DFT results

crystal, symmetry, theory, formation enthalpy [eV per atom]
Tl₂LuF₅, #63, r2SCAN meta-GGA, -3.12
Ra₂AcBiO₆, #225, r²SCANh, -2.48